Crystal; Space group; System; Theory; Remark; Result
Ta₃CN₂; R32, rhombohedral; -; GGA-PBE; -; mean density of states in a window of roughly ±0.4 eV centred on EF 0.422 states/eV per atom
Al₂NiO₄; Fddd, orthorhombic; neutral nickel monovacancy (V_{Ni}), 28 atoms per supercell; rev-vdW-DF2; -; "mean density of states in a window of roughly ±0.4 eV centred on EF 0.308 states/eV per atom; degree of spin polarisation around EF -73.38 %; total spin moment per cell 8.021 Bohr magnetons; largest on-site spin moment 1.804 Bohr magnetons"
hexagonal close-packed Mg; -; -; r²SCAN; -; mean density of states in a window of roughly ±0.4 eV centred on EF 0.342 states/eV per atom
TaTiSi₄; C2, monoclinic; -; r²SCAN; -; mean density of states in a window of roughly ±0.4 eV centred on EF 0.389 states/eV per atom
Cd₅Mg; P6̄2m, hexagonal; -; r²SCAN; -; "mean density of states in a window of roughly ±0.4 eV centred on EF 0.262 states/eV per atom; mixing energy relative to Cd and Mg in the P63/mmc structure -32.37 meV atom⁻¹"
HfZr5N6; P-6m2; -; GGA-PBEsol; -; mean density of states in a window of roughly ±0.4 eV centred on EF 0.266 states/eV per atom
Nb₃CN₂; P6̄m2, hexagonal; -; SCAN; -; mean density of states in a window of roughly ±0.4 eV centred on EF 0.407 states/eV per atom
PdTeSe; P3m1, trigonal; substitutional iodine on the tellurium site (I_{Te}), 16.7% I doping; GGA-PBEsol; -; mean density of states in a window of roughly ±0.4 eV centred on EF 0.462 states/eV per atom
Bi₃Sn₃Th₂; R3̄m, rhombohedral; substitutional lead on the tin site (Pb_{Sn}), 1 of 12 replaced; r²SCAN+SOC; -; mean density of states in a window of roughly ±0.4 eV centred on EF 0.587 states/eV per atom
Pt4GeSi3; Pm; -; RPBE; -; mean density of states in a window of roughly ±0.4 eV centred on EF 0.261 states/eV per atom
BiSb3Te6; Cm; -; PBE+rVV10L; doubtful: the average over energy may be far from the value at the Fermi level itself, and can even change the other way; mean density of states in a window of roughly ±0.4 eV centred on EF 0.104 states/eV per atom
MoN; P6₃/mmc, hexagonal; -; GGA-PBEsol; -; mean density of states in a window of roughly ±0.4 eV centred on EF 0.401 states/eV per atom
Co2Ni3Si10; C2/m; -; LDA; -; mean density of states in a window of roughly ±0.4 eV centred on EF 0.215 states/eV per atom
orthorhombic PtSi; -; (010) facet, 5.4 Å slab; optB88-vdW; -; mean density of states in a window of roughly ±0.4 eV centred on EF 0.423 states/eV per atom
theta-Ga₂Cu; P4/mmm, tetragonal; at a (001) biaxial strain of -0.75%; WC; -; mean density of states in a window of roughly ±0.4 eV centred on EF 0.268 states/eV per atom
MoNb₂N₃; P6̄m2, hexagonal; substitutional tantalum on the niobium site (Ta_{Nb}), 1 of 8 replaced; GGA-PBEsol; -; mean density of states in a window of roughly ±0.4 eV centred on EF 0.313 states/eV per atom